Computed values

Q: What does r2SCAN with HSE06 band edges give for a Cu interstitial (Cu_i) in ZrO2 (P4_2/nmc, #137) (remark: further charges may be stable)?
A: The emission width at 300 K (electron capture at charge +2) is 0.71 eV.

Task: estimate the r2SCAN+U on a learned potential's paths result for Ni vacancy (V_Ni) diffusion in sarcopside-type Ni3(PO4)2 (ion charge: 2, path: the easiest that leads in all three directions).
Answer: migration barrier in all three directions 1.83 eV

Q: What does hybrid DFT (HSE06) give for a Ti-site vacancy (V_Ti) in anatase TiO2 (I4_1/amd, #141)?
A: The metastable transition level above valence band (-1/-2) is 2.01 eV, the metastable transition level below conduction band (-1/-2) is 1.64 eV, the metastable transition level above valence band (-2/-3) is 2.22 eV, the metastable transition level below conduction band (-2/-3) is 1.43 eV, the metastable transition level above valence band (-3/-4) is 1.12 eV and the metastable transition level below conduction band (-3/-4) is 2.53 eV.

Q: What does hybrid DFT (HSE06) give for an ErAsTe(101) slab (Pnma, #62) (terminated by ErTe over Te, from the bulk band edges) (remark: 4f levels left out)?
A: The electron affinity is 3.8 eV.

Task: estimate the DFT (r2SCAN) result for a Ca5MgIn6(001) slab (Immm, #71) (terminated by Ca over CaIn2).
Answer: surface energy 0.7 J/m2

Task: estimate the DD-RSH-CAM result for a native Si interstitial (Si_i) in YSi3N5 (P2_12_12_1, #19).
Answer: transition level above valence band (+4/+2) 2.41 eV, transition level below conduction band (+4/+2) 3.48 eV, transition level above valence band (+2/+1) 2.86 eV, transition level below conduction band (+2/+1) 3.04 eV, transition level above valence band (+1/0) 3.63 eV and transition level below conduction band (+1/0) 2.27 eV

Task: estimate the DFT (r2SCAN) result for a ScRuGa(011) slab (Imma, #74) (terminated by half a plane of Sc over Ru).
Answer: work function 3.8 eV

Q: What does DFT (r2SCAN) give for an Y4Ni6Al23(010) slab (C2/m, #12) (terminated by Y4Ni6Al23 over Y4Ni6Al23)?
A: The outer atoms move out from slab middle (Y) is 0.00 Å and the outer atoms move out from slab middle (Ni) is -0.11 Å.